Computed values

Compound; Space group; Case; Method; Remark; Result; experiment
A-type La2O3(01-11); -; -; HSE06, as a correction to r2SCAN; about 0.5 eV more on a face of like energy; "EA (HSE06) 0.63 eV; HSE06 ionization potential of the most stable surface 5.91 eV"; La2O3 (P-3m1): electron affinity 1.9 eV
ordered Li2Hg0.5Cd0.5SnS4(001); P1, no. 1; -; HSE06, as a correction to r2SCAN+rVV10; about 0.5 eV less on a face of like energy; EA (HSE06) 4.36 eV; -
Gd2TiO5(100); P21/c, no. 14; -; HSE06, as a correction to r2SCAN; about 0.8 eV more on a face of like energy; "EA (HSE06) 1.60 eV; ionization energy I from DFT-HSE06 7.20 eV"; -
Dy2O2(CN2); P-3m1, no. 164; (01-11)-oriented surface; HSE06, with the vacuum from r2SCAN; 4f levels left out; "EA (HSE06) 1.24 eV; HSE06 ionization potential of the most stable surface 6.43 eV"; -